DFT results

Crystal & Space group & System & Functional & Remark & Result \\
\hline
CuGeSbTe & R3m & - & r2SCAN+D3(BJ)-ATM & - & DOS within ~0.2 eV of E$_F$ 0.174 states/eV per atom; avg. Fermi velocity v$_F$ 5.095 10⁵ m/s \\
Cl$_4$H$_2$KTl & No. 97 & - & B3LYP & - & computed E$_g$ (direct) 5.693 eV \\
Al$_3$AsInP$_3$ & No. 25 & under 3 GPa pressure & MACE-MPA-0 (machine-learned potential) & - & cell volume per atom 22 Å³ per atom \\
AgGeP$_3$Si & No. 8 & - & r²SCAN & without LO-TO splitting & ω$_{max}$(Γ) 504 cm-1 \\
Rb2CsKAg4S4 & C2/m & -1% biaxial strain in the (100) plane & CHGNet 0.3.0 (machine-learned potential) & - & strain energy per atom 1.142 meV atom⁻¹; average in-plane stress (σ$_{xx}$ + σ$_{yy}$)/2 (tensile > 0) -0.606 GPa \\
CuMg$_4$Tl & No. 97 & - & r²SCAN & without LO-TO splitting & ω$_{max}$(Γ) 256 cm-1 \\
Al$_4$As$_2$NP & No. 160 & - & HSE12s & - & single-crystal elastic constant C13 52.17 GPa; single-crystal elastic constant C33 214.0 GPa; single-crystal elastic constant C44 41.56 GPa; Poisson's ratio (Voigt–Reuss–Hill average) 0.361; Vickers hardness H$_V$ from an empirical formula 4.364 GPa; longitudinal wave velocity of the polycrystalline aggregate 6.315 km s⁻¹ \\
Au$_2$Ti & No. 139 & - & PBEsol+SOC & - & magnetic moment per atom 0.1 μB per atom \\